Computed values

Crystal; Symmetry; Method; Energy of mixing ΔE_mix (reference states: MgHf2N3I and ZnHf2N3I, both in space group P4/mmm) [meV/atom]
tetragonal MgZnHf4N6I2; I4/mmm; PW91; -1.020